Simulation summary

gaseous W(CO)(N2)⁻, doublet, anion of: carbonyl(dinitrogen)tungsten by ωB97M-V//ωB97X-D3(BJ) (remark: spin-contaminated) => electronic energy difference E(quartet) − E(doublet) 0.24 eV